compound; space group; theory; volume [Å³ per atom]
trigonal Ge2SrZn2; P-3m1, trigonal; PET-OMat-S (machine-learned potential); 23.4